Within RPBE//rev-vdW-DF2, SiBr3Cl(ads) → SiBr2Cl(ads) + Br(ads) on TiSi(210) (Si termination, b < c < a setting) (remark: the saddle is mainly another motion than the bond's breaking) is found to have a transition-state energy relative to the gas-phase reactant of 0.46 eV.